the reaction Al(CH3CH(CH2)CH3)F* → Al(CH3CH(CH2)CH3)* + F* on Al-terminated RuAl(100) was studied in r²SCAN+rVV10//rev-vdW-DF2 (remark: this method puts whole depositions too far uphill), where its reaction energy (each species adsorbed separately) equals 0.92 eV.

Si/Ti-terminated C54-TiSi$_{2}$(131) with one Ti atom at 0.6 Å depth replaced by Ru (axes a < b < c) was studied in r²SCAN+rVV10 on rescaled rev-vdW-DF2 geometries (remark: the same calculation in rev-vdW-DF2 missed its lab check on pure metals), where its substitution energy (Ru taken from solid Ru, Ti returned to solid Ti) equals -0.27 eV and its segregation energy (from the like site 4.6 Å deep, negative if this site is favored) equals -0.58 eV.

Within ωB97M-V//r²SCAN+rVV10, the reaction phenol → OPh* + H* (by O-H scission) on amorphous Al$_{2}$O$_{3}$ surface with an OH density of 7.2 nm⁻² (1.11 nm² cell) (remark: r2SCAN+rVV10 missed its lab check on barriers; a lower path may exist; includes a surface proton's move; one patch of a glass that a learned potential made; the slab has a lower form) is found to have an activation barrier (from the adsorbed state) of 0.86 eV.

Within PBEsol + Landauer transport, C at the Σ13 (431)[-111] symmetric tilt grain boundary in fcc Cu (interstitial, 1.02 solute atoms per nm²) (remark: the same calculation in r2SCAN missed its lab check on pure metals' clean boundaries; the solute changed the boundary's structure; may not be converged) is found to have a specific resistance added to the clean boundary's of 0.113 fΩ m², a specific resistance of 0.254 fΩ m², a mean electron reflection probability of 22.7 % and a Landauer conductance per area of 0.8947 ×10¹⁵ S/m².

Within DFT (r2SCAN), an O atom (bonded to 1 In and 2 Zn; 3.65 Å from the defect) at an O vacancy holding one H (charge +1; as H on metal; the missing O was bonded to 2 In, 1 Ga and 1 Zn; nearest metals Ga at 1.8 Å, In at 2.2 Å, In at 2.6 Å, Zn at 3.6 Å and Zn at 3.7 Å) in low-density amorphous InGaZnO$_{4}$ (5.53 g/cm³) (remark: such values missed their lab check; a learned potential made the glass; includes a lasting rearrangement of the glass) is found to have a quadrupole coupling C_Q of ¹⁷O of 6.52 MHz and a field-gradient asymmetry η of 0.14.

Within r²SCAN+rVV10, a Si atom (bonded to 4 O, and to 2 O of the surface) of intact adsorbed Si(OEt)4 on hydroxylated monoclinic HfO$_{2}$($\bar{1}$11) surface (2.3 terminal OH/nm², 2.3 bridging OH/nm²) (coverage 0.76 per nm²) is found to have a shortest bond length Si-O of 1.70 Å, a longest bond length Si-O of 1.83 Å, a shortest bond length Si-O (to the surface) of 1.83 Å, a longest bond length Si-O (to the surface) of 1.85 Å and a height above the adsorbate-free surface's top heavy atom of 0.6 Å.

the gas-phase dissociative electron attachment e⁻ + HfCl3(O2CH) → HfCl2(O2CH)⁻ + Cl was studied in B2GP-PLYP-D3(BJ)//ωB97X-D3(BJ) (remark: not checked against measurements), where its thermochemical threshold energy at 0 K equals 4.02 eV.

The reaction B-O + H2 → B-H + H-O of one molecule with one B-O bond in B- and P-doped silica glass with B:P:Si = 3:2:14 (simulated as Si$_{28}$B$_{6}$P$_{4}$O$_{75}$) (at one 1.35 Å bond picked for a low transition state, with the attacked B bonded to 3 O, and the leaving O to 1 B and 1 Si at an angle of 134° to the bond) was studied in r²SCAN on r²SCAN+rVV10 geometries (remark: the same calculation in r2SCAN+rVV10 missed its lab check on reaction energies; the glass is a bond-switching model; the attacked bond doesn't fully break), where its reaction energy (from the free gas and the empty glass, negative if favourable) equals 0.68 eV.

Within LAK on r²SCAN geometries, a Ga atom (neighbours O at 1.85, 1.89 and 1.91 Å; nearest metal Ga at 3.04 Å; 1.89 Å from the defect) with the most spin in its sphere at an O vacancy (charge +1; the missing O was bonded to 2 Ga and 1 Zn; nearest metals Ga at 1.9 Å, Ga at 2.0 Å, Zn at 2.5 Å, Ga at 3.0 Å and Ga at 3.2 Å) in non-crystalline Ga-Zn oxide of metal composition Ga:Zn = 5:1 (remark: not checked against measurements; a learned potential made the glass; the isotropic part lacks core polarization; this form is never the stable one in HSE06) is found to have an isotropic ⁶⁹Ga hyperfine coupling of 2009 MHz, a principal ⁶⁹Ga hyperfine value (smallest in size) of 1945 MHz, a principal ⁶⁹Ga hyperfine value (middle in size) of 1950 MHz and a principal ⁶⁹Ga hyperfine value (largest in size) of 2130 MHz.

Within transition-state theory on optB88-vdW//r²SCAN+rVV10, MoO2Cl2 adsorbed on 1 ML H(fcc)/Ru(0001) (1.01 nm² cell, gas at 10 Pa) (remark: not checked against measurements; another reaction may be faster) is found to have a log10 of the equilibrium fractional coverage by the intact molecule, ignoring reactions (250 °C) of -8.2.

A Zn atom (bonded to 4 O at 2.01 to 2.08 Å) in amorphous In-Ga-Zn-O (In:Ga:Zn = 5:1:6) (defect-free, quenched sample 2) was studied in HSE06 on r²SCAN geometries (remark: such values missed their lab check; a learned potential made the glass), where its quadrupole coupling C_Q of ⁶⁷Zn equals 21.8 MHz.

Within r²SCAN with semicore states, an O atom (bonded to 1 Ga and 2 Zn at 1.83 to 1.99 Å) in amorphous In-Ga-Zn-O (In:Ga:Zn = 4:2:3) (defect-free, quenched sample 2) (remark: such values missed their lab check; a learned potential made the glass) is found to have a quadrupole coupling C_Q of ¹⁷O of 4.68 MHz.